First-principles data

InRbCs2F4 (space group P2/m, no. 10) by r2SCAN => calculated lowest direct band-gap energy E_dir 3.715 eV
SbP5 (space group Cm, no. 8) by r²SCAN+D3(BJ) => average Sb-site bond length (3 nearest neighbors) 2.545 Å
Nb2WTaP4 (space group Fmm2, no. 42), on the lattice of TaWMo2P4 by PBEsol => electron-phonon coupling strength λ 0.180, electronic mean free path ℓ at room temperature 14.32 nm
Zn3Se2Te (space group Imm2, no. 44) by B3LYP => K0 50 GPa